Simulation summary

monoclinic Br$_{6}$Ca$_{2}$Hg in C2/m by r2SCAN+rVV10 => in-plane conduction-band effective mass 0.46 m₀, electron DOS effective mass 0.45 m₀, electron effective density of states (Nc) at 300 K 7.6e+18 per cm³, energy separation to the next conduction band 2.67 eV, effective mass of holes 1.6 m₀, hole effective mass parallel to the layers 1.8 m₀
C13H9ClCu2N4 in P-1 by r2SCAN+rVV10 => in-plane conduction-band effective mass 1.5 m₀, electron DOS effective mass 2.0 m₀, electron effective density of states (Nc) at 300 K 7.1e+19 per cm³, energy separation to the next conduction band 0.13 eV, effective mass of holes 21 m₀, hole effective mass parallel to the layers 16 m₀
monoclinic CrCuP$_{2}$S$_{6}$ in P2$_{1}$/c by r2SCAN+rVV10 => in-plane conduction-band effective mass 5.5 m₀, electron DOS effective mass 5.9 m₀, electron effective density of states (Nc) at 300 K 3.6e+20 per cm³, energy offset of the next same-spin conduction band 0.00 eV, effective mass of holes 2.2 m₀, hole effective mass parallel to the layers 1.5 m₀
NiHfSnS3 in Cmcm by r2SCAN+rVV10 => in-plane conduction-band effective mass 0.39 m₀, electron DOS effective mass 1.2 m₀, electron effective density of states (Nc) at 300 K 3.2e+19 per cm³, energy separation to the next conduction band 0.12 eV, effective mass of holes 0.63 m₀, hole effective mass parallel to the layers 0.69 m₀
orthorhombic Br$_{4}$O$_{3}$Pr$_{4}$ in Pmm2 by DFT-r2SCAN => in-plane conduction-band effective mass 1.5 m₀, electron DOS effective mass 1.2 m₀, electron effective density of states (Nc) at 300 K 3.3e+19 per cm³, energy separation to the next conduction band 0.78 eV, effective mass of holes 6.1 m₀, hole effective mass parallel to the layers 4.3 m₀
orthorhombic NaCl·H$_{2}$O in Pmma by r2SCAN+rVV10 => in-plane conduction-band effective mass 0.48 m₀, electron DOS effective mass 0.46 m₀, electron effective density of states (Nc) at 300 K 7.8e+18 per cm³, energy separation to the next conduction band 1.55 eV, effective mass of holes 6.1 m₀, hole effective mass parallel to the layers 5.5 m₀
Ca(BF4)2 in C2/m by DFT-r2SCAN => in-plane conduction-band effective mass 0.81 m₀, electron DOS effective mass 0.76 m₀, electron effective density of states (Nc) at 300 K 1.7e+19 per cm³, energy separation to the next conduction band 0.74 eV, effective mass of holes 16 m₀, hole effective mass parallel to the layers 14 m₀
USe2Cl2 in C2/m by r2SCAN+rVV10 => in-plane conduction-band effective mass 14 m₀, electron DOS effective mass 12 m₀, electron effective density of states (Nc) at 300 K 1e+21 per cm³, energy offset of the next same-spin conduction band 0.00 eV, DOS effective mass m*$_{DOS}$ (holes) 33 m₀, VB effective density of states at 300 K 4.7e+21 per cm³
orthorhombic F$_{3}$NbO in Aem2 by r2SCAN+rVV10 => in-plane conduction-band effective mass 0.56 m₀, electron DOS effective mass 2.3 m₀, electron effective density of states (Nc) at 300 K 8.6e+19 per cm³, energy separation to the next conduction band 1.07 eV, effective mass of holes 1.6 m₀, hole effective mass parallel to the layers 1.1 m₀
monoclinic CaWO$_{4}$·2H$_{2}$O in C2/c by r2SCAN+rVV10 => in-plane conduction-band effective mass 2.8 m₀, electron DOS effective mass 2.8 m₀, electron effective density of states (Nc) at 300 K 1.2e+20 per cm³, energy separation to the next conduction band 0.14 eV, effective mass of holes 12 m₀, hole effective mass parallel to the layers 8.7 m₀
monoclinic O$_{4}$WZn in C2/c by r2SCAN+rVV10 => in-plane conduction-band effective mass 2.7 m₀, electron DOS effective mass 3.8 m₀, electron effective density of states (Nc) at 300 K 1.9e+20 per cm³, energy separation to the next conduction band 0.34 eV, effective mass of holes 1.5 m₀, hole effective mass parallel to the layers 1.1 m₀
monoclinic AgBr$_{4}$Pd in C2/c by r2SCAN+rVV10 => in-plane conduction-band effective mass 2.1 m₀, electron DOS effective mass 7.1 m₀, electron effective density of states (Nc) at 300 K 4.8e+20 per cm³, energy offset of the next same-spin conduction band 0.08 eV, effective mass of holes 1.5 m₀, hole effective mass parallel to the layers 1.3 m₀
Li2Te2O5 in P21/c by r2SCAN+rVV10 => in-plane conduction-band effective mass 4.3 m₀, electron DOS effective mass 3.3 m₀, electron effective density of states (Nc) at 300 K 1.5e+20 per cm³, energy separation to the next conduction band 0.03 eV, effective mass of holes 5.2 m₀, hole effective mass parallel to the layers 3.7 m₀
monoclinic AgBr$_{4}$Cd in P2/m by r2SCAN+rVV10 => in-plane conduction-band effective mass 3.5 m₀, electron DOS effective mass 10 m₀, electron effective density of states (Nc) at 300 K 8e+20 per cm³, energy offset of the next same-spin conduction band 3.48 eV, effective mass of holes 1.5 m₀, hole effective mass parallel to the layers 1.1 m₀
triclinic Cl$_{2}$PtTe in P$\bar{1}$ by r2SCAN+rVV10 => in-plane conduction-band effective mass 0.52 m₀, electron DOS effective mass 0.83 m₀, electron effective density of states (Nc) at 300 K 1.9e+19 per cm³, energy separation to the next conduction band 0.21 eV, effective mass of holes 1.6 m₀, hole effective mass parallel to the layers 1.8 m₀
orthorhombic Cl$_{2}$FY in Immm by r2SCAN+rVV10 => in-plane conduction-band effective mass 0.85 m₀, electron DOS effective mass 1.1 m₀, electron effective density of states (Nc) at 300 K 2.7e+19 per cm³, energy separation to the next conduction band 1.44 eV, effective mass of holes 2.8 m₀, hole effective mass parallel to the layers 3.3 m₀